| Crystal | Space group | Case | Method | Density of states within about 0.2 eV of the Fermi level [states/eV per atom] |
|---|---|---|---|---|
| TaVB4 | P6/mmm | (11-20) surface, 7.6 Å film | optPBE-vdW | 0.314 |